## orthorhombic V<sub>2</sub>B<sub>3</sub>(010)/δ-Ni<sub>2</sub>Si(001)
r2SCAN+rVV10 results
work of interfacial separation: 4.82 J/m²
smallest cross-interface atomic separation: 2.08 angstrom
contact potential difference Φ(V<sub>2</sub>B<sub>3</sub>) − Φ(Ni<sub>2</sub>Si): -0.648 eV

## R-3m TlBiS2(0001) on Pnma Cs2S(101)
r2SCAN+rVV10 with HSE06 band edges results
VBO (TlBiS<sub>2</sub> − Cs<sub>2</sub>S): 0.350 eV
CBO (TlBiS<sub>2</sub> − Cs<sub>2</sub>S): -2.47 eV